First-principles data

r2SCAN gives Hf₂TiIn (P4/mmm) an imaginary part of the dielectric constant due to interband transitions at 3 eV of 20 and an imaginary part of the dielectric constant due to interband transitions at 5 eV of 8.2.

r2SCAN gives Ca₃Ta₃MoN₈ (R-3m) a N_3d(E_F) of Ca in states/(eV·Ca atom) of 0.14, a N_5d(E_F) of Ta in states/(eV·Ta atom) of 0.38, a N_4d(E_F) of Mo in states/(eV·Mo atom) of 1.14 and a N_2p(E_F) of N in states/(eV·N atom) of 0.099.

r²SCAN+U+rVV10 gives Tutton salt Tl₂Mn(SO₄)₂·6H₂O a magnetic moment on the manganese atom of 4.27 μB.

r²SCAN+rVV10 gives KZnGaBr₄ (P2₁/m) an average electron effective mass of 0.79 m0.

r2SCAN predicts that LaZn₅Ga₇ (Imm2) has a lanthanum 5d occupation number per atom of 2.6, a centre of gravity of the occupied La 5d states with respect to the Fermi energy of -2.94 eV, a lanthanum 4f occupation number per atom of 0.2, a centre of gravity of the occupied La 4f states with respect to the Fermi energy of -1.23 eV, a zinc 3d occupation number per atom of 9.9 and a centre of gravity of the occupied Zn 3d states with respect to the Fermi energy of -8.04 eV.

r2SCAN predicts that Zr₄Al₂S (C2/m) has a mean Bader basin volume V_Bader of Zr of 18.1 Å3, a mean Bader basin volume V_Bader of Al of 23.8 Å3 and a mean Bader basin volume V_Bader of S of 20.4 Å3.

r2SCAN predicts that Na₃Y(PO₄)₂ (C2/m) has an average Bader charge of Na of 0.89 e, an average Bader charge of Y of 2.34 e, an average Bader charge of P of 3.87 e and an average Bader charge of O of -1.59 e.

r2SCAN gives Cr₂FeC₂ (Cmcm) a bare plasma frequency ω_pl of 2.50 eV, an rms electron group velocity at E_F of 1.88 ×10⁵ m/s, a figure of merit ρ_0λ of 16.4 ×10⁻¹⁶ Ω m², a ħω_p,min of 1.94 eV, a plasma frequency along the direction where it is highest of 2.76 eV and a resistivity scaling figure of merit ρλ for the best axis of 13.1 ×10⁻¹⁶ Ω m².

r2SCAN predicts that Ag₃Au₂Zn₉ (C2/m) has a spectral width of the hyperbolic regime of 0.00 eV and a mean imaginary part of the interband dielectric function from 800 to 2500 nm of 55.

r²SCAN+rVV10 gives Cs₃K₂AgBi₂ (R-3m) an atomic volume of 42.2 A^3/atom.

r2SCAN predicts that Sr3Au4Al7 (C2/m) has a mean Bader basin volume V_Bader of Sr of 17.9 Å3, a mean Bader basin volume V_Bader of Au of 34.4 Å3 and a mean Bader basin volume V_Bader of Al of 14.6 Å3.

r2SCAN predicts that the 119Sn Mössbauer resonance in shandite Co₃InSnS₂ has a Sn IS vs. CaSnO₃ or SnO₂ of 2.08 mm/s, a nuclear quadrupole splitting of Sn of -3.52 mm/s, a zz component of the Sn electric-field-gradient tensor in its principal axis system of 42.5 ×10²¹ V/m² and a η_Q(Sn) of 0.00.

r2SCAN gives Ni₂PtSi (P4/mmm) a 400–700 nm absorption cross section per volume of a sphere in water in the small-particle limit of 13 μm²/μm³ and a 700–1350 nm absorption cross section per volume of a sphere in water in the small-particle limit of 2.0 μm²/μm³.

HSE06 gives LiAgBa2Br6 (P21/c) a calculated VBM–CBM gap of 4.47 eV.

r²SCAN+rVV10 predicts that Li₃CeCl₇ (Cm) has a mean Bader basin volume V_Bader of Li of 3.8 Å3, a mean Bader basin volume V_Bader of Ce of 17.7 Å3 and a mean Bader basin volume V_Bader of Cl of 31.5 Å3.

r²SCAN+rVV10 shifted to the HSE06 gap predicts that Fe₄Te₃S (P4mm) has a calculated absorption onset relative to the band gap of 0.02 eV, a direct absorption onset at α = 10 μm⁻¹ of 1.88 eV, a direct contribution to the absorption coefficient at 589 nm of 26 per μm and an ideal solar conversion efficiency of a 0.5 micron thick PV cell without phonon-assisted absorption of 27.7 %.